Simulation summary

When Al2 Ga2 N1 P3 [No. 8] (2 + 2 superlattice) is calculated with PET-OMAD-S (machine-learned potential), the heat of formation is -0.5 eV per atom. We ran PET-OMAD-S (machine-learned potential) on Al8 Ba1 Sr1 [No. 123] (1 + 1 superlattice) and found that its heat of formation is -0.2 eV per atom. We ran rev-vdW-DF2 on C1 Mo2 N1 Ru1 Ti1 [No. 44] (1 + 1 superlattice) (remark: doubtful: it includes the strain energy of another functional's geometry) and found that its heat of formation is -0.4 eV per atom. When La1 O6 Sc2 Y1 [No. 187] (2 + 2 superlattice) is calculated with GGA-PBE, the heat of formation is -3.5 eV per atom. We ran GGA-PBEsol on Co2 S1 Se1 [No. 187] and found that its heat of formation is -0.3 eV per atom. We ran GGA-PBEsol on Ag1 Ni2 Sn1 [No. 225] and found that its heat of formation is -0.1 eV per atom. We ran LDA on C1 N1 Nb1 Ta1 [No. 187] (4 + 4 superlattice) (remark: doubtful: it includes the strain energy of another functional's geometry) and found that its heat of formation is -0.9 eV per atom. We ran PET-MAD-S 1.6+D3(BJ) (machine-learned potential) on Bi1 Na1 Te2 [No. 156] and found that its heat of formation is -0.5 eV per atom. When As2 Ba1 Pt2 Sr1 [No. 187] (4 + 4 superlattice) is calculated with LDA, the heat of formation is -1.0 eV per atom. We ran r²SCAN on Co2 Ge2 La1 [No. 139] (remark: doubtful: it includes the strain energy of another functional's geometry) and found that its heat of formation is -0.5 eV per atom. We ran LDA on palladium(II) bromide (PdBr2) [No. 15] (remark: doubtful: it includes the strain energy of another functional's geometry) and found that its heat of formation is -0.5 eV per atom. As measured, PdBr2 (P21/c) has a formation enthalpy of -104.2 kJ/mol, or -0.36 eV/atom (298 K). When TaNbW4 [Cmme] (2 + 2 superlattice) is calculated with GGA-PBEsol, the heat of formation is -0.1 eV per atom. When Al1 Ir2 Mg1 Y2 [No. 51] (1 + 1 superlattice) is calculated with SevenNet-0 (machine-learned potential), the heat of formation is -0.7 eV per atom. We ran GGA-PBE on Ag1 F6 Mg2 Rb1 [No. 123] (2 + 2 superlattice) and found that its heat of formation is -2.9 eV per atom. When BAlAs2 [P3m1] is calculated with PET-OMat-S (machine-learned potential), the heat of formation is 0.0 eV per atom. We ran GGA-PBE on Cd2 S1 Te1 [No. 156] (remark: doubtful: it includes the strain energy of another functional's geometry) and found that its heat of formation is -0.5 eV per atom. We ran MACE-MPA-0 (machine-learned potential) on As4 Bi1 Ga6 Sb1 [No. 115] (1 + 1 superlattice) and found that its heat of formation is -0.2 eV per atom. When Mo2TeSSe2 [R3m] (1 + 1 superlattice) is calculated with PBE+D3(BJ), the heat of formation is -0.6 eV per atom. When Ba3SrSb2 [Immm] is calculated with MACE-MPA-0 (machine-learned potential), the heat of formation is -0.9 eV per atom. We ran PBE+D3(BJ) on a nanosheet of Bi1 Sb1 Se3 and found that its heat of formation is -0.3 eV per atom. When N2 Ta1 W1 [No. 156] is calculated with GGA-PBE (remark: doubtful: it includes the strain energy of another functional's geometry), the heat of formation is -0.4 eV per atom. When AgGaSTe [P3m1] is calculated with PET-OMat-S (machine-learned potential), the heat of formation is -0.1 eV per atom. When CaCoO2 [P4/mmm] is calculated with WC (remark: doubtful: it includes the strain energy of another functional's geometry), the heat of formation is -1.9 eV per atom. When a nanosheet of Bi2 Se1 Te2 is calculated with PBE+D3(BJ), the heat of formation is -0.2 eV per atom. We ran MACE-MPA-0 (machine-learned potential) on C1 Mo1 Ti1 [No. 156] and found that its heat of formation is -0.5 eV per atom. We ran MACE-MPA-0 (machine-learned potential) on Ag1 Cl2 Na1 [No. 123] (1 + 1 superlattice) and found that its heat of formation is -1.2 eV per atom. We ran r²SCAN on a nanosheet of gallium selenide (GaSe) (remark: doubtful: it includes the strain energy of another functional's geometry) and found that its heat of formation is -0.7 eV per atom. We ran LDA on C1 Hf1 N1 Ti1 [No. 156] (1 + 1 superlattice) and found that its heat of formation is -1.4 eV per atom. We ran GGA-PBEsol on Re4 S2 Se5 Te1 [No. 156] (remark: doubtful: it includes the strain energy of another functional's geometry) and found that its heat of formation is -0.1 eV per atom. We ran GGA-PBE on Mg1 O2 Zn1 [No. 123] (remark: doubtful: it includes the strain energy of another functional's geometry) and found that its heat of formation is -2.0 eV per atom. We ran GGA-PBE on Pt3As [I4/mmm] and found that its heat of formation is 0.0 eV per atom. When Pb4 S2 Se1 Te1 [No. 6] is calculated with GGA-PBEsol, the heat of formation is -0.5 eV per atom.